First-principles data

| Formula | Symmetry | Functional | Cell volume per atom [Å^3/atom] |
|---|---|---|---|
| Sn3NiCo2 | C2/m, No. 12 | PBEsol | 16 |